Formula; System; Theory; Remark; Distortion energy of the surface on adsorption [eV]; Adsorbate strain energy (distortion/interaction analysis) [eV]; Interaction energy of the deformed adsorbate and surface [eV]; Dispersion component of the adsorption energy from the nonlocal correlation functional [eV]
(2,4-dimethylpentadienyl)(ethylcyclopentadienyl)ruthenium adsorbed on amorphous SiO2 with 4.1 F per nm²; coverage 0.69 per nm², intact; r2SCAN+rVV10; "one small patch, and a learned potential made the glass; the surface is metastable, as it has a lower form"; 0.04; 0.03; -0.80; -0.61